Compound	Space group	Case	Theory	Remark	Result
Zn3CdBe3S7	No. 160	neutral Be vacancy (site 1 of 3), 42-atom cell	B1WC	doubtful: the moment doesn't fit the electron count, so bands are partly filled on this k-mesh	computed width of the largest electronic gap close to EF 2.061 eV; computed energy gap between occupied and unoccupied states 0.000 eV; total spin magnetic moment of the cell 1 μB; maximum atom-resolved spin moment 0.233 μB
Mo2Nb2CN3	No. 156	vanadium on the Nb site (site 2 of 2), 12.5% V	optB88-vdW	-	near-Fermi-level density of states (DOS, window half-width ≈ 0.4 eV) 0.446 states/eV per atom
WTaS2Se2	No. 156	-	TPSS	-	near-Fermi-level density of states (DOS, window half-width ≈ 0.4 eV) 0.359 states/eV per atom
ordered Mg0.4Zn0.6S0.2Te0.8	No. 160	(11-20) slab, 4.3 Å film	MS0	-	ionization potential (IP) 5.68 eV
MgPd4Zn3	P4/mmm	neutral Pd-on-Zn antisite (site 2 of 3), 32-atom cell, from the pure elements	HSE06	doubtful: it includes the strain energy of another functional's geometry	formation energy 0.22 eV
Al2Pt4ScY	No. 187	Ge on the Al site, 1 in 8	PBEsol	-	energy of substitution 0.71 eV
CoAgF4	No. 10	Rh on the Co site, 1 in 4	HSE06	doubtful: it includes the strain energy of another functional's geometry	energy of substitution 1.97 eV
Rh4LaSr2Sb3	No. 21	Ru on the Rh site (site 1 of 3), 1 in 12	MS1	-	near-Fermi-level density of states (DOS, window half-width ≈ 0.4 eV) 0.590 states/eV per atom
ordered Hg0.25Zn0.75S	No. 160	neutral Hg vacancy (site 2 of 2), 48-atom cell	r2SCAN	-	mean outward relaxation of the nearest neighbours around the defect -0.268 angstrom; maximum host-atom displacement 0.295 angstrom
In3BiS6	No. 11	-	PBEsol	-	V/N 23.0 Å³ per atom
ordered Cs0.5Rb0.5Li2Sb	No. 25	neutral Sb vacancy (site 2 of 2), 32-atom cell	HSE06	doubtful: the k-mesh, or the interpolation on it, may be too coarse	computed width of the largest electronic gap close to EF 0.492 eV; computed energy gap between occupied and unoccupied states 0.492 eV
Sc5SiS5	No. 12	-	PBEsol	-	E_form -1.81 eV atom⁻¹
ordered InSe0.75S0.25	No. 156	neutral In vacancy (site 4 of 4), 32-atom cell	rev-vdW-DF2	doubtful	total spin magnetic moment of the cell 0.493 μB; maximum atom-resolved spin moment 0.049 μB
AuSrSbTe3	No. 11	(010) slab, 6.6 Å film	HSE06	-	ionization potential (IP) 4.84 eV
Rh2Mn3Se8	No. 12	-	MACE-MPA-0 (machine-learned potential)	not the ground state	Hill-averaged shear modulus GH 14.53 GPa; E_VRH 38.79 GPa; ν (Hill average) 0.335; vL (polycrystal) 3.190 km s⁻¹; transverse sound velocity vt of the polycrystalline aggregate 1.589 km s⁻¹; θD^el 188.8 K
Pt2Ti2Mg	No. 127	(100) slab, 11.3 Å film	PBEsol	-	specific surface energy 2.36 J/m²
Al2Ni2Co	-	(001)-cut slab, about 7 Å thick (on the ordered crystal's own axes)	PBEsol	-	computed energy band gap 0.00 eV
NiMnLa2O6	No. 14	(010) slab, 8.1 Å film	HSE06	-	specific surface energy 1.29 J/m²
In3Au3Pd2	No. 157	-	PBEsol	-	near-Fermi-level density of states (DOS, window half-width ≈ 0.4 eV) 0.240 states/eV per atom
Nb7HfC6Si2	No. 156	-	r2SCAN	-	E_form -0.70 eV atom⁻¹
ordered Cd0.6Zn0.4Te	No. 8	-	WC	-	V/N 32.0 Å³ per atom
Bi4Sb2Se4Te5	No. 8	atomically thin sheet, 2 layers	r2SCAN+rVV10	doubtful	electron affinity (EA) 4.58 eV
Ta2WMoP4	P-6m2	-	PBEsol	-	min. optical phonon freq. at Γ (imag. as negative) 102.8 cm-1
PtMo2Nb	No. 131	-	r2SCAN	-	near-Fermi-level density of states (DOS, window half-width ≈ 0.4 eV) 1.079 states/eV per atom